Computed values

rev-vdW-DF2 predicts that GeSn2C2 (Imm2) (at 0.5 GPa) (remark: doubtful: the average over energy may be far from the value at the Fermi level itself, and can even change the other way) has a density of states N(E) averaged over approximately EF ± 0.2 eV of 0.303 states/eV per atom.